{"compound": "SrRuIr₂Ga₄", "space_group": "R3̄m", "system": "Ba at the Sr position (BaSr), substitution level 1/4", "method": "r2SCAN+SOC", "electronic DOS in a window of about ±0.4 eV centered on the Fermi energy [states/eV per atom]": 0.388}
{"compound": "MgCoPd₆", "space_group": "P4/mmm", "system": "Pt at the Pd position (PtPd) (next to 4 Mg and 8 Pd), substitution level 1/24", "method": "BEEF-vdW", "electronic DOS in a window of about ±0.4 eV centered on the Fermi energy [states/eV per atom]": 1.062, "near-E_F spin polarization [%]": -34.78, "total spin moment per cell [μ_B]": 12.3, "maximum local spin moment [μ_B]": 2.011}
{"compound": "Ag₂GaSnSe₄", "space_group": "I4̄", "method": "r²SCAN", "electronic DOS in a window of about ±0.4 eV centered on the Fermi energy [states/eV per atom]": 0.310}
{"compound": "La4InCl5", "space_group": "P-1", "method": "HSEsol", "electronic DOS in a window of about ±0.4 eV centered on the Fermi energy [states/eV per atom]": 0.374}